Calculations on La4YSe5 (I4/mmm) with r²SCAN+rVV10 yield a calculated Eg of 0.0 eV.

With DFT (r2SCAN), we obtain for Nb2AlB6 (P6/mmm) a distance between nearest boron atoms of 1.75 Å, an Al–B nearest-neighbor distance of 2.38 Å and a Nb–B nearest-neighbor distance of 2.43 Å.